- MoOF adsorbed on the Mo(110) surface: RPBE//rev-vdW-DF2 (remark: the same calculation in rev-vdW-DF2 missed its lab check on binding energies) adsorption Gibbs free energy ΔG_ads(T, p) at T = 200 °C and p = 10 Pa, harmonic approximation -2.95 eV, adsorption Gibbs free energy ΔG_ads(T, p) at T = 300 °C and p = 10 Pa, harmonic approximation -2.67 eV, adsorption Gibbs free energy ΔG_ads(T, p) at T = 400 °C and p = 10 Pa, harmonic approximation -2.39 eV
- cymene adsorbed on Ru(0001), cymene: p-cymene: r²SCAN+rVV10//rev-vdW-DF2 (remark: the same calculation in rev-vdW-DF2 missed its lab check on binding energies) adsorption Gibbs free energy ΔG_ads(T, p) at T = 200 °C and p = 10 Pa, harmonic approximation -1.81 eV, adsorption Gibbs free energy ΔG_ads(T, p) at T = 300 °C and p = 10 Pa, harmonic approximation -1.50 eV, adsorption Gibbs free energy ΔG_ads(T, p) at T = 400 °C and p = 10 Pa, harmonic approximation -1.19 eV